Within r2SCAN+rVV10, TiCoPtAl in I-4m2 is found to have a DOS within ~0.2 eV of EF of 0.317 states/eV per atom and a Fermi-surface average of vF of 2.851 10⁵ m/s.

NbReSTe₃ in P3m1 was studied in HISS, where its DOS within ~0.2 eV of EF equals 0.613 states/eV per atom.

Be₂SnGeBi₄ in I-4 was studied in MACE-MPA-0 (machine-learned potential), where its frequency of the lowest Γ-point optical mode (negative values denote imaginary frequencies) equals 37.11 cm^-1.

Within DFT-HSE06, BeAs₂ in C2/c ((001) biaxial strain, ε = +1.6%) is found to have a maximum first-shell As–neighbour separation r_max of 2.444 Å and an out-of-plane strain normal to (001) of -1.152 %.